Calculated properties

Ca2Ga2Se2S3 [P-3m1], at 300 K / r²SCAN+rVV10 / lattice thermal conductivity within one 100 nm grain (a): 8.5 W/(m K) / lattice thermal conductivity within one 100 nm grain (b): 8.5 W/(m K) / lattice thermal conductivity within one 100 nm grain (c): 0.73 W/(m K)
CuLaO₃ [Pbcm, no. 57] / r2SCAN / mean on site force constant (La): 179 N/m / mean on site force constant (Cu): 392 N/m / mean on site force constant (O): 182 N/m
CuPdRhTi [Pmmm, no. 47] / r2SCAN / highest phonon energy: 37 meV
monoclinic double perovskite NbYSr₂O₆ / r2SCAN / band gap's slope at 300 K (by vibrations at a fixed lattice): -0.57 meV/K / band gap's zero point shift (by vibrations at a fixed lattice): -588 meV / band gap's shift at 300 K (by vibrations at a fixed lattice): -681 meV
Al₂CaTe₄ [P4/nbm, no. 125] / r²SCAN+rVV10 / highest mode slope: 5.0 cm-1/GPa / highest mode Gruneisen parameter: 0.41 / least Gruneisen parameter of modes from 50 cm-1: 0.2 / bulk modulus: 31 GPa
Ba5Rh2O9 [P321] / r2SCAN (remark: without LO-TO splitting) / highest zone-center phonon frequency: 593 cm⁻¹
Rb2Pd3S4 [Fmmm] / r2SCAN / static dielectric constant: 9.6
GaBeCuSe₃ [Cm, no. 8], at 300 K / r2SCAN / frequency below which heat is carried (50%): 40 cm-1 / frequency below which heat is carried (90%): 88 cm-1
Ti₃PtS₈ [R-3m, no. 166] / HSE06 with spin–orbit coupling / undoped conductivity over relaxation time (600 K): 0.0048 ×10¹⁸ per Ω m s / undoped conductivity over relaxation time (900 K): 0.11 ×10¹⁸ per Ω m s
MoOF4 [P21/c] / r²SCAN+rVV10 and r²SCAN / mean longitudinal polar phonon: 49 meV
CaSnO3 [Cmcm], at 600 K / r2SCAN / cubic forces at classical thermal displacements percent of harmonic: 21 / four phonon percent of heat carrying phonons scattering: 12 / tunnelling percent of conductivity: 9
Zr₃Gd₄O₁₂ [P-1, no. 2], at 600 K / r2SCAN / frequency below which heat is carried in 100 nm grains (50%): 52 cm-1 / frequency below which heat is carried in 100 nm grains (90%): 217 cm-1
La₄O₄Se₂S [Amm2, no. 38] / r2SCAN / energy above hull: 2 meV/atom / cohesive energy: 6.33 eV/atom / density: 5.90 g/cm³
DySeO₃Cl [Pnma, no. 62] / r2SCAN (remark: without LO-TO splitting) / highest zone-center phonon frequency: 877 cm⁻¹
L10 NiPt [P4/mmm] / r2SCAN / percent change of axes for 1 percent of volume (a): 0.29 / percent change of axes for 1 percent of volume (c): 0.41
TaLiO₂ [P6₃/mmc, no. 194], electrons / r²SCAN with spin–orbit coupling / Seebeck coefficient at 600 K (doping 1e+18 per cm³): -739 μV/K / Seebeck coefficient at 600 K (doping 1e+19 per cm³): -541 μV/K / Seebeck coefficient at 600 K (doping 1e+20 per cm³): -346 μV/K / Seebeck coefficient at 600 K (doping 1e+21 per cm³): -166 μV/K